Calculated properties

Formula & Symmetry & Case & Theory & Remark & Result \\
\hline
diamond cubic Si & - & (Ni_i–B_Si) defect complex, total magnetic moment 1 μB for q = 0 and 0 μB for q = -1 & HISS & other motions may carry the capture; such barriers missed their lab check, and real ones can be far lower & non-radiative electron-capture barrier by Marcus theory, starting from charge state 0 0.13 eV \\
alpha-quartz SiO2 & P3221 & B on Si's site next to a vacancy of O, net spin 0 μB at charge +1 and 1 μB at charge 0, in a metastable form at charge +1 & DD-r²SCAN & the carrier changes its orbital on the way; such barriers missed their lab check, and real ones can be far lower & non-radiative electron-capture barrier by Marcus theory, starting from charge state +1 0.62 eV; ΔEb for hole capture, q = 0 (classical, from potential energy curves along the configuration coordinate) 1.66 eV; Eb (Marcus), hole capture, q = 0 0.61 eV \\
monoclinic HfO2 & P21/c & Br on O's site, on the O site with 3 Hf neighbours at a mean 2.08 Å, net spin 1 μB at charge +4 and 0 μB at charge +3 & DD-r²SCAN & it has rearranged away from the named sites; one charge is never the lowest (negative U); the host also self-traps holes; from an extrapolated curve; such barriers missed their lab check, and real ones can be far lower & Eb (Marcus), hole capture, q = +3 0.10 eV \\
β-Si3N4 & P63/m & Pd on Si's site, net spin 3 μB at charge -1 and 2 μB at charge -2 & HISS & the spin is unsure; such barriers missed their lab check, and real ones can be far lower & Eb (Marcus), hole capture, q = -2 1.70 eV \\